First-principles data

- In$_{18}$WN$_{20}$ (Pmn2$_{1}$, no. 31): DFT (r2SCAN) G-modulus 52 GPa, Young's modulus of elasticity 137 GPa
- ZnBeS$_{2}$ (Pna2$_{1}$, no. 33): DFT (r2SCAN) theoretical density 3.42 g/cm³, energy relative to competing phases 14 meV/atom, cohesive energy 3.88 eV atom⁻¹
- Hg4Ge23 (Pm-3n): DFT (r2SCAN) calculated bandgap 0.94 eV
- Na2LiCuMg2Te4 (C2/m): r2SCAN+rVV10 magnetization M 0.00 μ_B/atom
- YScZrPbB3N (P-6m2): DFT (r2SCAN) G-modulus 84 GPa, Young's modulus of elasticity 206 GPa
- V5B6 (I41/amd): revTPSS calculated bandgap 0.00 eV
- RhPd3Si2 (Pmc21): DFT (r2SCAN) equilibrium crystal shape (ECS) elongation 1.01, flatness of the Wulff construction 1.12, fractional area of the dominant set of symmetry-equivalent faces on the Wulff polyhedron 30 %, weighted surface energy of the Wulff shape 1.66 J/m2, formation energy E$_{f}$ of 5 nm NPs -0.552 eV atom⁻¹, Wulff shape sphericity Ψ 0.95
- Be2GeSiAs4 (C2): r2SCAN+rVV10 bulk modulus B$_{0}$ 82 GPa
- CsHf2Te3 (P-6m2), (10-12) surface: DFT (r2SCAN) (remark: perhaps lowered by a distortion) surface energy 0.41 J/m2
- Sc$_{2}$TeSe$_{2}$ (R$\bar{3}$m, no. 166): r2SCAN+rVV10 calculated bandgap 1.31 eV
- Pd$_{2}$SeBr$_{2}$ (I$\bar{4}$m2, no. 119): DFT (r2SCAN) magnetization M 0.00 μ_B/atom
- Hf2ZrSe6 (P-31m): r2SCAN+D4 bulk modulus B$_{0}$ 31 GPa